Simulation summary

| Compound | Symmetry | Case | Theory | Remark | Substitution energy [eV] |
|---|---|---|---|---|---|
| orthorhombic Co1 O8 Sr4 Ti1 | No. 65 | N_O (next to 1 Co), 1 in 16 | r2SCAN+rVV10 | doubtful: it includes the strain energy of another functional's geometry | 4.22 |
| monoclinic Al2 Ga4 N3 P3 | No. 3 | Si_P (next to 4 Ga), 1 in 6 | PET-OMat-S+D3(BJ) (machine-learned potential) | - | 1.84 |